Computed values

Compound; Symmetry; System; Theory; Density of states within about 0.2 eV of the Fermi level [states/eV per atom]
Au4Pd3Y; No. 71; (100) surface plane, thickness t = 7.9 Å; r2SCAN meta-GGA; 0.361
MoVSe4; Pm; sheet, 2 layers; rev-vdW-DF2; 0.637